[DFT-r2SCAN] TaHfSrTlO6 (R3, rhombohedral): energy of formation = -3.04 eV/atom